Q: What does DD-PBE0 on HSE06 geometries give for the V_{Al}–F_{O} center in α-aluminium oxide (charge 0, spin 1, about C1 symmetry, nucleus: Al with 6 O at 1.82 to 1.98 Å, 1.93 Å from the atom with the most spin) (remark: the isotropic part lacks core polarization)?
A: The isotropic ²⁷Al hyperfine coupling a is -12.6 MHz and the axial ²⁷Al hyperfine coupling b (A∥ = a + 2b) is 0.69 MHz.